Simulation summary

tetragonal RuZrSr₂O₆ [P4/mmm, No. 123] by SevenNet-l3i5 (machine-learned potential) → heat of formation -2.5 eV atom⁻¹
tetragonal PdW [P4/mmm, No. 123] by PW91 (remark: doubtful: it includes the strain energy of another functional's geometry) → heat of formation 0.1 eV atom⁻¹
hexagonal InCuNi [P6₃/mmc, No. 194] by GGA-PBE → heat of formation 0.0 eV atom⁻¹
wurtzite-derived zinc silicon nitride by LDA → heat of formation -1.4 eV atom⁻¹
hexagonal dinickel silicide by rev-vdW-DF2 (remark: doubtful: it includes the strain energy of another functional's geometry) → heat of formation -0.5 eV atom⁻¹; vs experiment: Ni2Si (anti-PbCl2 type, low-temperature form, Pnma): formation enthalpy -132 kJ/mol (298 K)
tetragonal MgCaNCl [I4̄m2, No. 119] by r²SCAN → heat of formation -1.3 eV atom⁻¹
CaZrPt6B [P4mm] by GGA-PBE (remark: doubtful: it includes the strain energy of another functional's geometry) → heat of formation -0.8 eV atom⁻¹
Gd3Ru2IrGa8 [Immm] by PBE+U → heat of formation -0.6 eV atom⁻¹
hexagonal PtMo₃S₈ [P6̄m2, No. 187] by GGA-PBEsol (remark: doubtful: it includes the strain energy of another functional's geometry) → heat of formation -0.8 eV atom⁻¹
CsNiCrF6 [Imma] by PBE+U → heat of formation -2.9 eV atom⁻¹
rhombohedral B₂NSb [R3m, No. 160] by rSCAN (remark: doubtful: it includes the strain energy of another functional's geometry) → heat of formation 0.8 eV atom⁻¹
monoclinic NiPtGeSi [P2₁/m, No. 11] by MACE-MPA-0 (machine-learned potential) → heat of formation -0.5 eV atom⁻¹
trigonal GaTlSSe [P3m1, No. 156] by PET-OMat-S (machine-learned potential) (remark: doubtful: it includes the strain energy of another functional's geometry) → heat of formation -0.3 eV atom⁻¹
rhombohedral AlY₃N₄ [R3̄m, No. 166] by LAK (remark: doubtful: it includes the strain energy of another functional's geometry) → heat of formation -1.5 eV atom⁻¹
Cd3Zn3S5Se [Cm] by PET-OMAD-S (machine-learned potential) → heat of formation -0.7 eV atom⁻¹
monoclinic ordered Hf₀.₂₅Ti₀.₇₅Si [Pm, No. 6] by LDA → heat of formation -0.9 eV atom⁻¹
CoNiB [Ima2] by PET-OMat-S (machine-learned potential) → heat of formation -0.2 eV atom⁻¹
trigonal PtSeTe [P3̄m1, No. 164], P-3m1 order with 25% unlike pairs by PBE+D3(BJ) → heat of formation -0.4 eV atom⁻¹
cubic WRb₂Br₆ [Fm3̄m, No. 225] by GGA-PBE → heat of formation -1.1 eV atom⁻¹; vs experiment: formation enthalpy -1106 kJ/mol (single crystal, 298 K)
orthorhombic tungsten semicarbide (W₂C) [Pbcn, No. 60] by GGA-PBEsol → heat of formation -0.1 eV atom⁻¹; vs experiment: W2C (phase not stated): formation enthalpy -26.359 kJ/mol (298 K)
rhombohedral ordered In₀.₄Ga₀.₆As [R3m, No. 160] by PET-MAD-S 1.6 (machine-learned potential) → heat of formation -0.4 eV atom⁻¹
orthorhombic Al₂Ga [Cmcm, No. 63] by WC (remark: doubtful: it includes the strain energy of another functional's geometry) → heat of formation 0.0 eV atom⁻¹
hexagonal AlNb₃C₂ [P6₃/mmc, No. 194] by GGA-PBE (remark: doubtful: it includes the strain energy of another functional's geometry) → heat of formation -0.6 eV atom⁻¹
CoFe [P21/m] by GGA-PBE (remark: doubtful: it includes the strain energy of another functional's geometry) → heat of formation 0.0 eV atom⁻¹